Simulation summary

| crystal | symmetry | system | functional | remark | result |
|---|---|---|---|---|---|
| KCuTe2 | I4/mmm | - | r²SCAN+rVV10 | - | net magnetization 0.0 Bohr magnetons per atom |
| LiZn3 | Cmcm | - | DFT (r2SCAN) | - | crystallographic density Dx 6.05 g/cm³; E_hull (compound itself excluded from the hull) 40 meV per atom; atomization energy per atom 1.62 eV per atom; density of states at the Fermi level 0.22 per eV per atom |
| SrCd4Ge3 | P4/mmm | - | DFT (r2SCAN) | - | ΔEf -0.2 eV per atom |
| Ga2TeSe2 | I4_1md | - | GW (G0W0@r²SCAN) | - | computed bandgap 3.0 eV |
| SrMg2In2 | I4/mmm | - | DFT (r2SCAN) | - | ρph(300 K) along the best-conducting direction (r2SCAN) 17.93 μΩ-cm; ρ_max/ρ_min over crystal directions in r2SCAN 1.1; phonon-limited resistivity at 77 K from the Ziman formula (r2SCAN) 3.66 μΩ-cm; temperature coefficient of resistivity (TCR) due to electron-phonon scattering at 300 K, calculated with r2SCAN 0.351 % per K; Drude relaxation time at 300 K (r2SCAN) 10.6 fs; intraband plasma energy at the r2SCAN level 4.92 eV |
| Rb2Sn2S5 | Cmcm | - | hybrid DFT (HSE06) | - | computed Eg^dir 3.20 eV |
| LiCa2AgP2 | Pnma | - | DFT (r2SCAN) | without LO-TO splitting | highest optical phonon frequency at Γ 485 1/cm |
| Ga2(NH2)Cl4 | P1 | - | r²SCAN+D4 | - | mean atomic volume 20 Å³/atom |
| Ra3Mg2Hg | P4/mmm | - | linear response in PBEsol | - | electron-phonon coupling constant λ 0.37 |
| NaWO3F | P21 | - | hybrid DFT (HSE06) | - | computed Eg^dir 3.49 eV |
| Rb2AuSb | Cmcm | temperature: 300 | self-consistent phonons (a learned potential corrected by r²SCAN+rVV10, on DFT's structure as the potential relaxed it when warm) | - | dynamical stabilization temperature (SCPH, r2SCAN-corrected potential) 0.0 K |
| Y5In3 | I4/mcm | - | DFT (r2SCAN) | - | net magnetization 0.1 Bohr magnetons per atom |